Simulation summary

With HSE06 on r²SCAN geometries, we obtain for a Ga atom (bonded to 4 O; 3.03 Å from the defect) at an O vacancy holding two H (charge 0; as two H on metals; the missing O was bonded to 2 In and 1 Ga; nearest metals Ga at 1.8 Å, In at 2.3 Å, In at 2.4 Å, Ga at 3.2 Å and Ga at 3.4 Å) in a-InGaZnO4 at a low density of 5.24 g/cm³ (remark: such values missed their lab check; a learned potential made the glass) a quadrupole coupling C_Q of ⁷¹Ga of -18.5 MHz.